Computed values

Q: What does r2SCAN meta-GGA give for the (010) double perovskite La2CoMnO6 surface in P21/c (5.4 Å thick film)?
A: The magnetic moment is 0.60 μ_B/atom.